Computed values

| Crystal | Symmetry | Method | Volume per atom [A^3/atom] |
|---|---|---|---|
| Mg4HgO5 | P3m1 | r²SCAN | 10.7 |
| Li2Pt2H3 | Pmmm, orthorhombic | GGA-PBEsol | 9.0 |
| K2ZrH6 | P-62m, hexagonal | r2SCAN+rVV10 | 12.7 |
| Li2PbO2 | Fdd2, orthorhombic | HSE | 13.3 |